DFT results

methylated amorphous SiO2 with 2.8 Si-CH3/nm² and 1.4 OH/nm² (model of SiOCH), reaction [CHO2]* + Ru(tmm)(CO)3 → [CHO2]Ru(tmm)(CO)2* + CO (Ru(tmm)(CO)3 = tricarbonyl(trimethylenemethane)ruthenium) at a full inhibitor layer of HCOOH (bound by HCOOH + OH* → CHO2* + H2O; 1.4 per nm²), less one molecule per cell,, 1.45 nm² cell, gas at 10 Pa / transition-state theory on HSE06-D3(BJ)//r2SCAN+rVV10 (remark: not checked against measurements; from a constrained structure, not a true saddle; one patch of a glass that a learned potential made; the slab may have a lower form; with estimated vibrations) / log10 of the net rate per site in s⁻¹, ignoring competing reactions (150 °C): -17.9 / log10 of the net rate per site in s⁻¹, ignoring competing reactions (250 °C): -14.6 / log10 of the net rate per site in s⁻¹, ignoring competing reactions (350 °C): -12.3